First-principles data

4H-SiC (P63mc), interstitial W | r2SCAN with HSE06 band edges (remark: a lower state may be missing) | ZPL energy for electron capture by the +2 charge state 1.77 eV | d_FC (electron capture, initial charge state +2) 0.44 eV | avg. phonon energy (e⁻ capture at q = +2) 70 meV | classical barrier for nonradiative electron capture in the +2 charge state 1.01 eV | emission FWHM at 300 K for electron capture in charge state +2 0.44 eV
ferroelectric orthorhombic ZrO2, fluorine substitutional on oxygen (F(O)), 4a site, nearest neighbours 3 Zr + 1 O, d_avg = 2.23 Å | DD-RSH-CAM (remark: this method missed its lab check on levels) | no-phonon line energy for hole trapping by the defect in charge state 0 5.80 eV | lattice reorganization energy λ (h⁺ capture, initial q = 0) 1.08 eV | mean phonon energy ħω for hole capture at q = 0 66 meV | lower bound on the Huang–Rhys factor S for hole capture in charge state 0 16.2 | classical activation barrier to radiationless hole capture at a centre of charge 0 5.19 eV | emission peak energy for radiative hole capture in charge state 0 4.73 eV
cubic diamond (C), substitutional oxygen dopant (O(C)) | HSE06 | ZPL energy for electron capture by the +1 charge state 3.28 eV | d_FC (electron capture, initial charge state +1) 0.86 eV | avg. phonon energy (e⁻ capture at q = +1) 37 meV | lower-bound estimate of the Huang–Rhys parameter S for electron trapping in charge state +1 23.6 | classical barrier for nonradiative electron capture in the +1 charge state 1.69 eV | emission peak energy for radiative electron capture in charge state +1 2.42 eV
sinoite (Si2ON2), boron substitutional on silicon (B(Si)) | DD-RSH-CAM (remark: a lower state may be missing; this method missed its lab check on levels) | ZPL energy for electron capture by the 0 charge state 5.92 eV | d_FC (electron capture, initial charge state 0) 1.22 eV | avg. phonon energy (e⁻ capture at q = 0) 104 meV | lower-bound estimate of the Huang–Rhys parameter S for electron trapping in charge state 0 11.8 | classical barrier for nonradiative electron capture in the 0 charge state 4.53 eV | emission peak energy for radiative electron capture in charge state 0 4.70 eV
ceria (CeO2) (Fm-3m), interstitial Si | DD-RSH-CAM (remark: a lower state may be missing; this method missed its lab check on levels) | no-phonon line energy for hole trapping by the defect in charge state +3 3.30 eV | lattice reorganization energy λ (h⁺ capture, initial q = +3) 1.12 eV | mean phonon energy ħω for hole capture at q = +3 67 meV | lower bound on the Huang–Rhys factor S for hole capture in charge state +3 16.6 | classical activation barrier to radiationless hole capture at a centre of charge +3 1.06 eV | emission peak energy for radiative hole capture in charge state +3 2.18 eV
CuAu-ordered GaAlAs2 (P-4m2), Zr on Ga's site, an ordered alloy | HSE06 (remark: this method missed its lab check on levels) | no-phonon line energy for hole trapping by the defect in charge state 0 1.21 eV | lattice reorganization energy λ (h⁺ capture, initial q = 0) 0.12 eV | emission peak energy for radiative hole capture in charge state 0 1.09 eV | PL band width W(300 K) for hole capture by the 0 state 0.18 eV
wurtzite AlN (P63mc, #186), nickel interstitial (Ni(i)) | DD-RSH-CAM (remark: a lower state may be missing; this method missed its lab check on levels) | no-phonon line energy for hole trapping by the defect in charge state +1 3.25 eV | lattice reorganization energy λ (h⁺ capture, initial q = +1) 1.06 eV | mean phonon energy ħω for hole capture at q = +1 79 meV | lower bound on the Huang–Rhys factor S for hole capture in charge state +1 13.4 | classical activation barrier to radiationless hole capture at a centre of charge +1 1.14 eV | emission peak energy for radiative hole capture in charge state +1 2.19 eV
tetragonal PbTiO3, ruthenium substitutional on titanium (Ru(Ti)) | r2SCAN with HSE06 band edges | ZPL energy for electron capture by the +1 charge state 1.72 eV | d_FC (electron capture, initial charge state +1) 0.51 eV | avg. phonon energy (e⁻ capture at q = +1) 75 meV | lower-bound estimate of the Huang–Rhys parameter S for electron trapping in charge state +1 6.8 | classical barrier for nonradiative electron capture in the +1 charge state 0.71 eV | emission FWHM at 300 K for electron capture in charge state +1 0.49 eV
anosovite-type Ta3N5, zinc substitutional on tantalum (Zn(Ta)), Wyckoff position 8f, coordinated by 6 N at 2.09 Å on average | r2SCAN with HSE06 band edges | ZPL energy for electron capture by the +1 charge state 1.30 eV | d_FC (electron capture, initial charge state +1) 0.70 eV | avg. phonon energy (e⁻ capture at q = +1) 91 meV | classical barrier for nonradiative electron capture in the +1 charge state 0.13 eV
2H-MoSe2, boron substitutional on selenium (B(Se)) | r2SCAN+rVV10 with HSE06 band edges | ZPL energy for electron capture by the 0 charge state 1.10 eV | d_FC (electron capture, initial charge state 0) 0.09 eV | avg. phonon energy (e⁻ capture at q = 0) 49 meV | lower-bound estimate of the Huang–Rhys parameter S for electron trapping in charge state 0 1.9 | classical barrier for nonradiative electron capture in the 0 charge state 2.66 eV | emission FWHM at 300 K for electron capture in charge state 0 0.19 eV
B1 MgO, palladium substitutional on magnesium (Pd(Mg)) | DD-RSH-CAM | ZPL energy for electron capture by the +1 charge state 5.48 eV | d_FC (electron capture, initial charge state +1) 1.77 eV | avg. phonon energy (e⁻ capture at q = +1) 80 meV | lower-bound estimate of the Huang–Rhys parameter S for electron trapping in charge state +1 22.3 | classical barrier for nonradiative electron capture in the +1 charge state 1.94 eV | emission peak energy for radiative electron capture in charge state +1 3.71 eV
c-BN, carbon substitutional on nitrogen (C(N)) | DD-RSH-CAM (remark: a charge may not be stable; a lower state may be missing; this method missed its lab check on levels) | ZPL energy for electron capture by the 0 charge state 5.05 eV | d_FC (electron capture, initial charge state 0) 0.77 eV | avg. phonon energy (e⁻ capture at q = 0) 138 meV | lower-bound estimate of the Huang–Rhys parameter S for electron trapping in charge state 0 5.6 | classical barrier for nonradiative electron capture in the 0 charge state 5.95 eV | emission peak energy for radiative electron capture in charge state 0 4.28 eV